DFT results

Within PBEsol, Si: the Si(001) surface with 1 Ge and 3 O added, and 1 Si removed, structure a45f6e is found to have a ΔE vs. initial structure of -0.88 eV.